compound, space group, case, method, density of states within about 0.4 eV of the Fermi level [states/eV per atom]
Ba2Au2SnAs, "P-6m2, hexagonal", "gallium atom occupying an arsenic lattice site, 1/4 substitution", DFT-LDA, 0.569